We ran scalar-relativistic MP2 on a neutral Se atom interacting with a neutral Cs atom in vacuum (ΔE = E_pair − ΣE_atom, lowest electronic state identified) (remark: not checked against measurements) and found that its interaction energy ΔE_int at 0.7 Å is 921.2 eV, its interaction energy ΔE_int at 0.8 Å is 560.0 eV, its interaction energy ΔE_int at 0.9 Å is 352.0 eV, its interaction energy ΔE_int at 1 Å is 230.9 eV, its interaction energy ΔE_int at 1.1 Å is 156.3 eV and its interaction energy ΔE_int at 1.2 Å is 107.2 eV.
When a neutral V atom interacting with a neutral Cd atom in vacuum (ΔE = E_pair − ΣE_atom, lowest electronic state identified) is calculated with scalar-relativistic MP2 (remark: not checked against measurements), the interaction energy ΔE_int at 1.3 Å is 40.81 eV, the interaction energy ΔE_int at 1.4 Å is 27.85 eV, the interaction energy ΔE_int at 1.5 Å is 18.96 eV, the interaction energy ΔE_int at 1.6 Å is 12.96 eV, the interaction energy ΔE_int at 1.8 Å is 6.034 eV and the interaction energy ΔE_int at 2 Å is 2.581 eV.
When an isolated pair of neutral Ar and Ti atoms (lowest electronic state found, relative to the separate atoms) is calculated with scalar-relativistic r2SCAN (remark: not checked against measurements; r2SCAN's free Ti atom has a configuration that isn't the lowest in CCSD(T)), the interaction energy ΔE_int at 0.8 Å is 197.5 eV, the interaction energy ΔE_int at 0.9 Å is 123.5 eV, the interaction energy ΔE_int at 1 Å is 82.14 eV, the interaction energy ΔE_int at 1.1 Å is 57.65 eV, the interaction energy ΔE_int at 1.2 Å is 39.70 eV and the interaction energy ΔE_int at 1.3 Å is 27.49 eV.
When an isolated pair of neutral Cu and Tc atoms (lowest electronic state found, relative to the separate atoms) is calculated with scalar-relativistic Hartree-Fock (remark: not checked against measurements), the interaction energy ΔE_int at 0.3 Å is 7975.1 eV, the interaction energy ΔE_int at 0.35 Å is 5365.1 eV, the interaction energy ΔE_int at 0.4 Å is 3714.9 eV, the interaction energy ΔE_int at 0.45 Å is 2650.2 eV, the interaction energy ΔE_int at 0.5 Å is 1949.2 eV and the interaction energy ΔE_int at 0.6 Å is 1038.2 eV.
We ran scalar-relativistic Hartree-Fock on an isolated pair of neutral Ga and Sr atoms (lowest electronic state found, relative to the separate atoms) (remark: not checked against measurements) and found that its interaction energy ΔE_int at 2 Å is 4.852 eV, its interaction energy ΔE_int at 2.2 Å is 2.496 eV, its interaction energy ΔE_int at 2.4 Å is 1.169 eV and its interaction energy ΔE_int at 2.6 Å is 0.473 eV.
We ran scalar-relativistic LDA on a neutral Ne atom interacting with a neutral Cd atom in vacuum (ΔE = E_pair − ΣE_atom, lowest electronic state identified) (remark: not checked against measurements) and found that its interaction energy ΔE_int at 3 Å is -0.018 eV.
We ran scalar-relativistic r2SCAN on a neutral Fe atom interacting with a neutral Re atom in vacuum (ΔE = E_pair − ΣE_atom, lowest electronic state identified) (remark: not checked against measurements) and found that its interaction energy ΔE_int at 0.7 Å is 696.4 eV, its interaction energy ΔE_int at 0.8 Å is 386.1 eV and its interaction energy ΔE_int at 0.9 Å is 220.5 eV.
When an isolated pair of neutral Na and Cd atoms (lowest electronic state found, relative to the separate atoms) is calculated with scalar-relativistic CCSD(T) (remark: not checked against measurements), the interaction energy ΔE_int at 3 Å is 0.008 eV.
We ran scalar-relativistic ωB97M-V on an isolated pair of neutral He and Mn atoms (lowest electronic state found, relative to the separate atoms) (remark: not checked against measurements) and found that its interaction energy ΔE_int at 1.2 Å is 5.966 eV, its interaction energy ΔE_int at 1.3 Å is 4.213 eV, its interaction energy ΔE_int at 1.4 Å is 3.037 eV, its interaction energy ΔE_int at 1.5 Å is 2.274 eV, its interaction energy ΔE_int at 1.6 Å is 1.762 eV and its interaction energy ΔE_int at 1.8 Å is 1.133 eV.
When a neutral Rb atom interacting with a neutral Re atom in vacuum (ΔE = E_pair − ΣE_atom, lowest electronic state identified) is calculated with scalar-relativistic PBE0 (remark: not checked against measurements), the interaction energy ΔE_int at 0.35 Å is 9413.9 eV, the interaction energy ΔE_int at 0.4 Å is 6462.9 eV, the interaction energy ΔE_int at 0.45 Å is 4558.1 eV, the interaction energy ΔE_int at 0.5 Å is 3244.8 eV, the interaction energy ΔE_int at 0.6 Å is 1702.6 eV and the interaction energy ΔE_int at 0.7 Å is 968.0 eV.
When a neutral Cd atom interacting with a neutral Sb atom in vacuum (ΔE = E_pair − ΣE_atom, lowest electronic state identified) is calculated with scalar-relativistic Hartree-Fock (remark: not checked against measurements), the interaction energy ΔE_int at 0.35 Å is 9174.0 eV, the interaction energy ΔE_int at 0.4 Å is 6371.1 eV, the interaction energy ΔE_int at 0.45 Å is 4631.6 eV, the interaction energy ΔE_int at 0.5 Å is 3456.6 eV, the interaction energy ΔE_int at 0.6 Å is 1974.3 eV and the interaction energy ΔE_int at 0.7 Å is 1145.9 eV.
We ran scalar-relativistic MP2 on a neutral Ga atom interacting with a neutral Nb atom in vacuum (ΔE = E_pair − ΣE_atom, lowest electronic state identified) (remark: not checked against measurements) and found that its interaction energy ΔE_int at 2.2 Å is -1.455 eV and its interaction energy ΔE_int at 2.4 Å is -1.968 eV.
When a neutral Cu atom interacting with a neutral Nb atom in vacuum (ΔE = E_pair − ΣE_atom, lowest electronic state identified) is calculated with scalar-relativistic LDA (remark: not checked against measurements), the interaction energy ΔE_int at 1.3 Å is 25.50 eV, the interaction energy ΔE_int at 1.4 Å is 14.96 eV, the interaction energy ΔE_int at 1.5 Å is 8.377 eV, the interaction energy ΔE_int at 1.6 Å is 4.232 eV, the interaction energy ΔE_int at 1.8 Å is -0.090 eV and the interaction energy ΔE_int at 2 Å is -1.937 eV.
We ran scalar-relativistic ωB97M-V on a neutral Y atom interacting with a neutral In atom in vacuum (ΔE = E_pair − ΣE_atom, lowest electronic state identified) (remark: not checked against measurements) and found that its interaction energy ΔE_int at 0.7 Å is 960.4 eV, its interaction energy ΔE_int at 0.8 Å is 575.7 eV, its interaction energy ΔE_int at 0.9 Å is 352.7 eV, its interaction energy ΔE_int at 1 Å is 224.7 eV, its interaction energy ΔE_int at 1.1 Å is 148.2 eV and its interaction energy ΔE_int at 1.2 Å is 100.1 eV.
We ran scalar-relativistic LDA on a neutral Mg atom interacting with a neutral Au atom in vacuum (ΔE = E_pair − ΣE_atom, lowest electronic state identified) (remark: not checked against measurements) and found that its interaction energy ΔE_int at 0.25 Å is 8950.1 eV, its interaction energy ΔE_int at 0.3 Å is 5729.8 eV, its interaction energy ΔE_int at 0.35 Å is 3856.3 eV, its interaction energy ΔE_int at 0.4 Å is 2695.2 eV, its interaction energy ΔE_int at 0.45 Å is 1927.0 eV and its interaction energy ΔE_int at 0.5 Å is 1399.7 eV.
We ran scalar-relativistic LDA on an isolated pair of neutral S and Kr atoms (lowest electronic state found, relative to the separate atoms) (remark: not checked against measurements) and found that its interaction energy ΔE_int at 1.1 Å is 75.16 eV, its interaction energy ΔE_int at 1.2 Å is 48.71 eV, its interaction energy ΔE_int at 1.3 Å is 31.18 eV, its interaction energy ΔE_int at 1.4 Å is 19.71 eV, its interaction energy ΔE_int at 1.5 Å is 12.29 eV and its interaction energy ΔE_int at 1.6 Å is 7.518 eV.
We ran scalar-relativistic LDA on an isolated pair of neutral Nb and Cd atoms (lowest electronic state found, relative to the separate atoms) (remark: not checked against measurements) and found that its interaction energy ΔE_int at 0.7 Å is 962.1 eV, its interaction energy ΔE_int at 0.8 Å is 565.9 eV, its interaction energy ΔE_int at 0.9 Å is 341.2 eV, its interaction energy ΔE_int at 1 Å is 213.1 eV, its interaction energy ΔE_int at 1.1 Å is 137.2 eV and its interaction energy ΔE_int at 1.2 Å is 90.21 eV.
When a neutral Ti atom interacting with a neutral Ba atom in vacuum (ΔE = E_pair − ΣE_atom, lowest electronic state identified) is calculated with scalar-relativistic LDA (remark: not checked against measurements), the interaction energy ΔE_int at 0.7 Å is 626.8 eV, the interaction energy ΔE_int at 0.8 Å is 394.2 eV, the interaction energy ΔE_int at 0.9 Å is 258.3 eV, the interaction energy ΔE_int at 1 Å is 169.5 eV, the interaction energy ΔE_int at 1.1 Å is 110.5 eV and the interaction energy ΔE_int at 1.2 Å is 73.51 eV.
We ran scalar-relativistic LDA on an isolated pair of neutral Sc and Ru atoms (lowest electronic state found, relative to the separate atoms) (remark: not checked against measurements) and found that its interaction energy ΔE_int at 0.25 Å is 9575.7 eV, its interaction energy ΔE_int at 0.3 Å is 6378.6 eV, its interaction energy ΔE_int at 0.35 Å is 4294.5 eV, its interaction energy ΔE_int at 0.4 Å is 2983.4 eV, its interaction energy ΔE_int at 0.45 Å is 2144.0 eV and its interaction energy ΔE_int at 0.5 Å is 1576.8 eV.
We ran scalar-relativistic r2SCAN on an isolated pair of neutral O and Bi atoms (lowest electronic state found, relative to the separate atoms) (remark: not checked against measurements; lacks spin-orbit coupling, which matters here) and found that its interaction energy ΔE_int at 0.9 Å is 133.4 eV, its interaction energy ΔE_int at 1 Å is 83.55 eV, its interaction energy ΔE_int at 1.1 Å is 51.63 eV, its interaction energy ΔE_int at 1.2 Å is 30.00 eV, its interaction energy ΔE_int at 1.3 Å is 16.16 eV and its interaction energy ΔE_int at 1.4 Å is 7.494 eV.
When a neutral Co atom interacting with a neutral Hf atom in vacuum (ΔE = E_pair − ΣE_atom, lowest electronic state identified) is calculated with scalar-relativistic PBE0 (remark: not checked against measurements; lacks spin-orbit coupling, which matters here), the interaction energy ΔE_int at 1.6 Å is 1.721 eV, the interaction energy ΔE_int at 1.8 Å is -1.033 eV and the interaction energy ΔE_int at 2 Å is -1.362 eV.
When a neutral He atom interacting with a neutral Ni atom in vacuum (ΔE = E_pair − ΣE_atom, lowest electronic state identified) is calculated with scalar-relativistic r2SCAN (remark: not checked against measurements), the interaction energy ΔE_int at 2 Å is 0.243 eV, the interaction energy ΔE_int at 2.2 Å is 0.170 eV, the interaction energy ΔE_int at 2.4 Å is 0.116 eV, the interaction energy ΔE_int at 2.6 Å is 0.076 eV and the interaction energy ΔE_int at 2.8 Å is 0.048 eV.
We ran scalar-relativistic PBE0 on a neutral C atom interacting with a neutral Mo atom in vacuum (ΔE = E_pair − ΣE_atom, lowest electronic state identified) (remark: not checked against measurements) and found that its interaction energy ΔE_int at 1.5 Å is -4.004 eV.
We ran scalar-relativistic Hartree-Fock on an isolated pair of neutral F and Y atoms (lowest electronic state found, relative to the separate atoms) (remark: not checked against measurements) and found that its interaction energy ΔE_int at 1.6 Å is -2.814 eV.
We ran scalar-relativistic LDA on a neutral Cl atom interacting with a neutral Co atom in vacuum (ΔE = E_pair − ΣE_atom, lowest electronic state identified) (remark: not checked against measurements) and found that its interaction energy ΔE_int at 1.1 Å is 32.52 eV, its interaction energy ΔE_int at 1.2 Å is 18.76 eV, its interaction energy ΔE_int at 1.3 Å is 9.817 eV, its interaction energy ΔE_int at 1.4 Å is 3.982 eV, its interaction energy ΔE_int at 1.5 Å is 0.243 eV and its interaction energy ΔE_int at 1.6 Å is -2.077 eV.
When a neutral Br atom interacting with a neutral Pt atom in vacuum (ΔE = E_pair − ΣE_atom, lowest electronic state identified) is calculated with scalar-relativistic r2SCAN (remark: not checked against measurements), the interaction energy ΔE_int at 0.35 Å is 9320.0 eV, the interaction energy ΔE_int at 0.4 Å is 6412.2 eV, the interaction energy ΔE_int at 0.45 Å is 4522.9 eV, the interaction energy ΔE_int at 0.5 Å is 3219.4 eV, the interaction energy ΔE_int at 0.6 Å is 1694.4 eV and the interaction energy ΔE_int at 0.7 Å is 964.5 eV.
We ran scalar-relativistic ωB97M-V on a neutral Co atom interacting with a neutral Sb atom in vacuum (ΔE = E_pair − ΣE_atom, lowest electronic state identified) (remark: not checked against measurements) and found that its interaction energy ΔE_int at 0.3 Å is 8601.6 eV, its interaction energy ΔE_int at 0.35 Å is 5802.7 eV, its interaction energy ΔE_int at 0.4 Å is 4051.0 eV, its interaction energy ΔE_int at 0.45 Å is 2923.0 eV, its interaction energy ΔE_int at 0.5 Å is 2100.2 eV and its interaction energy ΔE_int at 0.6 Å is 1116.9 eV.
When a neutral Cs atom interacting with a neutral Pb atom in vacuum (ΔE = E_pair − ΣE_atom, lowest electronic state identified) is calculated with scalar-relativistic CCSD(T) (remark: not checked against measurements), the interaction energy ΔE_int at 0.45 Å is 6652.5 eV, the interaction energy ΔE_int at 0.5 Å is 4849.7 eV, the interaction energy ΔE_int at 0.6 Å is 2720.0 eV, the interaction energy ΔE_int at 0.7 Å is 1593.3 eV, the interaction energy ΔE_int at 0.8 Å is 983.8 eV and the interaction energy ΔE_int at 0.9 Å is 622.9 eV.
We ran scalar-relativistic PBE0 on a neutral He atom interacting with a neutral Na atom in vacuum (ΔE = E_pair − ΣE_atom, lowest electronic state identified) (remark: not checked against measurements) and found that its interaction energy ΔE_int at 0.6 Å is 55.72 eV, its interaction energy ΔE_int at 0.7 Å is 37.42 eV, its interaction energy ΔE_int at 0.8 Å is 24.54 eV, its interaction energy ΔE_int at 0.9 Å is 15.91 eV, its interaction energy ΔE_int at 1 Å is 10.28 eV and its interaction energy ΔE_int at 1.1 Å is 6.659 eV.
When an isolated pair of neutral Cu and Ge atoms (lowest electronic state found, relative to the separate atoms) is calculated with scalar-relativistic ωB97M-V (remark: not checked against measurements), the interaction energy ΔE_int at 0.25 Å is 9544.0 eV, the interaction energy ΔE_int at 0.3 Å is 6258.7 eV, the interaction energy ΔE_int at 0.35 Å is 4196.7 eV, the interaction energy ΔE_int at 0.4 Å is 2835.0 eV, the interaction energy ΔE_int at 0.45 Å is 1985.8 eV and the interaction energy ΔE_int at 0.5 Å is 1441.3 eV.
When a neutral Sr atom interacting with a neutral Os atom in vacuum (ΔE = E_pair − ΣE_atom, lowest electronic state identified) is calculated with scalar-relativistic PBE0 (remark: not checked against measurements; lacks spin-orbit coupling, which matters here), the interaction energy ΔE_int at 1.1 Å is 139.8 eV, the interaction energy ΔE_int at 1.2 Å is 86.87 eV, the interaction energy ΔE_int at 1.3 Å is 53.79 eV, the interaction energy ΔE_int at 1.4 Å is 32.86 eV, the interaction energy ΔE_int at 1.5 Å is 19.61 eV and the interaction energy ΔE_int at 1.6 Å is 11.36 eV.
We ran scalar-relativistic LDA on a neutral Ne atom interacting with a neutral Rh atom in vacuum (ΔE = E_pair − ΣE_atom, lowest electronic state identified) (remark: not checked against measurements) and found that its interaction energy ΔE_int at 1.1 Å is 42.61 eV, its interaction energy ΔE_int at 1.2 Å is 26.51 eV, its interaction energy ΔE_int at 1.3 Å is 16.36 eV, its interaction energy ΔE_int at 1.4 Å is 9.837 eV, its interaction energy ΔE_int at 1.5 Å is 5.838 eV and its interaction energy ΔE_int at 1.6 Å is 3.427 eV.